Crystal  System  Theory  Remark  Result
(110) face of bare copper  ordered monolayer of the phosphonic acid C12H27O3P (R-PO(OH)2 → RPO3H* + ½ H2, R = dodecyl), packing density 4.46 molecules/nm², 2 per supercell  rev-vdW-DF2  this kind of calculation missed its lab check; such tilts were far too large  average tail tilt angle from the surface normal 42 °
gaseous RhMe2  name: dimethylrhodium  binary-encounter-Bethe (BEB) theory on G0W0 levels//ωB97X-D3(BJ)  not checked against measurements  maximum total EI cross section 14.7 Å²; electron energy at which the ionization cross section peaks 70 eV